DFT results

formula  space group  case  functional  remark  result  experimental value
lanthanum cuprate  Cmce  -  SG4  -  average DOS within approximately ±0.4 eV of the Fermi level 0.154 states/eV per atom  -
HfTiInN(112̄0)  P3̄m1  thickness t = 7.9 Å  HSE12  doubtful  average DOS within approximately ±0.2 eV of the Fermi level 0.344 states/eV per atom  -
AuCu₄Mg₄  I4/mmm  -  SevenNet-l3i5 (machine-learned potential)  -  Hill-averaged shear modulus GH 22.08 GPa; modulus of elasticity (Hill average) 60.57 GPa; elastic stiffness constant C11 97.07 GPa; elastic stiffness constant C12 58.19 GPa; elastic stiffness constant C13 76.75 GPa; elastic stiffness constant C33 98.01 GPa  -
Rb₂K₂HgP₂  R3̄m  aluminum-for-mercury substitution, 1 out of 4  Hartree-Fock  doubtful  total magnetization of the cell 1 μB  -
SnGe₅Se₅Te  P3m1  bismuth-for-tin substitution, 1 out of 4  SevenNet-l3i5 (machine-learned potential)  -  substitution energy E_sub 0.4 eV  -
SnGe₅S₄Se₈  -  2D sheet  DFT-HSE06  doubtful: it includes the strain energy of another functional's geometry  mixing enthalpy ΔH_mix with respect to Sn₃S₂Se₄ and Ge₃S₂Se₄ in the same 2D structure -10.71 meV per atom  -
Ir₂Ni₁₀Cu₃Au  Pmmm  -  SevenNet-l3i5 (machine-learned potential)  -  volume 12 A^3/atom  -
IrGe₂(110)  Fm3̄m  thickness t = 8.4 Å  DFT-HSE06  -  computed electronic band gap 0.0 eV  -
monocalcium aluminate  P2₁/m  carbon-for-oxygen substitution (site 3 of 4), x_C = 12.5%  DFT-r2SCAN  -  total magnetization of the cell 2 μB; highest spin magnetic moment among all atomic sites 1.091 μB  -
stannite-type CuZn₂InS₄  -  mercury-for-zinc substitution, 1 out of 8  GW (G₀W₀@HSE06)  -  computed widest band gap in the vicinity of the Fermi level 1.831 eV; computed HOMO-LUMO gap 1.831 eV  -
PbRuO₃  P2₁/m  -  SCAN+rVV10  -  volume 13 A^3/atom  -
LaVNiP₂  I4̄m2  strontium-for-lanthanum substitution, 1 out of 5  DFT-r2SCAN  -  lattice parameter a 3.859 Å; c-axis lattice parameter 11.74 Å; average distance from the dopant site to its 16 nearest neighbors 3.357 Å; atomic volume change ΔΩ/Ω0 0.526 %  -
InGa5AsSb5  P3m1  P substituting for Sb (site 1 of 5), 1 in 20  PBE0-1/3  -  computed widest band gap in the vicinity of the Fermi level 1.077 eV; computed HOMO-LUMO gap 1.077 eV  -
HgTlInPbBr₄  Cm  -  DFT-r2SCAN  -  electron band mass 0.36 m_0  -
Ag₂CdGeS₄  Pmn2₁  bismuth-for-germanium substitution, 1 out of 4  SCAN+rVV10  -  computed widest band gap in the vicinity of the Fermi level 0.744 eV; computed HOMO-LUMO gap 0.041 eV  undoped Ag2CdGeS4 (orthorhombic): band gap = 2.32 eV
AlGeTe₃  Cmc2₁  -  MACE-MPA-0 (machine-learned potential)  doubtful: it includes the strain energy of another functional's geometry  E_f -0.2 eV atom⁻¹  -
YCuP(110)  I4₁md  thickness t = 6.9 Å  DFT-PBEsol  -  average DOS within approximately ±0.2 eV of the Fermi level 0.458 states/eV per atom  -
ordered Ga₀.₅Al₀.₅Bi(112̄0)  R3m  thickness t = 9.0 Å  HISS  doubtful: it includes the strain energy of another functional's geometry  surface energy 0.5 J/m2  -
Sc4TiAs5  I4/m  (110) surface, 11.9 Å film  DFT-r2SCAN  -  average nearest-neighbor distance 2.615 Å; film thickness (nucleus to nucleus) 10.97 Å; minimum distance between any two atoms 2.537 Å  -
Rb3BAs2  C2/c  -  DFT-HSE06  -  computed min. direct gap 2.367 eV  -
BaSr₂FeO₅  -  (010) surface slab, thickness ≈ 12 Å, indices referred to the ordered cell, S substituted for the outermost O  HSE12  -  highest spin magnetic moment among all atomic sites 4.096 μB  -
InSiTe₃  -  neutral tellurium vacancy defect in a sheet, 30-atom host supercell  DFT-HSE06  -  computed widest band gap in the vicinity of the Fermi level 1.478 eV; computed HOMO-LUMO gap 1.478 eV  -
La₂NiPtPd₄B  I4mm  -  DFT-PBEsol  -  average DOS within approximately ±0.4 eV of the Fermi level 0.380 states/eV per atom; alloy formation enthalpy from the I4/mmm parent compounds La₂Pt₂Pd₄B and La₂Ni₂Pd₄B 3.310 meV per atom  -
KAuSe  Cmcm  -  DFT-HSE06  -  computed electronic band gap 2.8 eV  -
RbSn₂Br₅  I4/mcm  -  vdW-DF-cx  -  E_f -1.4 eV atom⁻¹  -
ZnPb2SnSe2S2  P21/m  -  DFT-HSE06  -  computed electronic band gap 0.8 eV  -
ordered Sr₂Al₀.₅Ga₂.₅  Amm2  -  AM05  doubtful: it includes the strain energy of another functional's geometry  E_f -0.4 eV atom⁻¹  -
WAlC₂  P3m1  neutral carbon-on-aluminum antisite, 36-atom host supercell  DFT (LDA)  -  average DOS within approximately ±0.4 eV of the Fermi level 0.328 states/eV per atom  -
gallium tantalate(110)  C2/m  thickness t = 7.2 Å  DFT-PBEsol  -  surface energy 0.8 J/m2  -
Sr₃TiRuO₇  I4mm  neutral oxygen vacancy defect (next to 2 Ru), relative to the pure elements, supercell of 48 atoms  DFT-HSE06  doubtful: it includes the strain energy of another functional's geometry  energy of formation 3.0 eV  -
Zr₂Nb₂C₃  R3̄m  -  DFT-PBEsol  -  lowest optical phonon frequency at Γ (imaginary shown as negative) 83.19 1/cm  -
Ti₂Ir₂In  P4/mbm  -  optB88-vdW  -  average DOS within approximately ±0.4 eV of the Fermi level 0.679 states/eV per atom  -